Simulation summary

When an ultrathin sheet of ZrSiTe (zirconium silicon telluride) (+2% uniaxial strain along the shortest lattice vector) is calculated with DFT-PBEsol, the uniaxial stress, positive in tension is 3.386 N/m.